First-principles data

When BrI2Li2Na in I4/mmm is calculated with hybrid DFT (HSE06) (remark: doubtful: it includes the strain energy of another functional's geometry), the mixing energy relative to Na3BrI2 and Li3BrI2 in the I4/mmm structure is 6.427 meV atom⁻¹.